Simulation summary

## FeCoAl2 (P4/mmm), P4/mmm configuration, 67% heteroatomic pairs
PBEsol results
magnetic moment per atom: 0.12 μB per atom

## Ni2Co5Cu (Cmmm)
MS-B86bl results
magnetic moment per atom: 1.25 μB per atom